Task: estimate the r2SCANh result for Sr16MnGe15O48 in Fm-3m (remark: the magnetic order is undecided).
Answer: site magnetic moment (max.) 2.52 Bohr magnetons and saturation magnetic polarisation J_s 0.04 T

Q: What does r²SCAN give for VRuP2 in P21/m?
A: The site magnetic moment (max.) is 1.03 Bohr magnetons, the saturation magnetic polarisation J_s is 0.00 T, the modulus of the electron spin polarization P(E_F) is 0.00 % and the energy change from FM to the most stable non-FM ordering is -48 meV per magnetic atom.

Task: estimate the r²SCAN result for Ca2PtIrO6 in P21/c.
Answer: site magnetic moment (max.) 0.44 Bohr magnetons, saturation magnetic polarisation J_s 0.00 T and energy change from FM to the most stable non-FM ordering -8 meV per magnetic atom

Q: What does r²SCAN give for Cu4Hg8PdGa3S16 in I-4?
A: The site magnetic moment (max.) is 0.72 Bohr magnetons, the saturation magnetic polarisation J_s is 0.00 T and the energy change from FM to the most stable non-FM ordering is -74 meV per magnetic atom.